Computed values

LuIr3Ga2(21-31) surface in P6/mmm, hexagonal | DFT (PBEsol) | surface formation energy 1.6 J/m^2
Ta3Re3Co2B in P-62m, (0001) surface | r2SCAN meta-GGA | surface formation energy 3.3 J/m^2
Zr4Ta5Os2Al(100) surface in Amm2, orthorhombic | r2SCAN meta-GGA | surface formation energy 2.5 J/m^2
Zr3Ru(102) surface in P4/mmm, tetragonal | r2SCAN meta-GGA | surface formation energy 1.8 J/m^2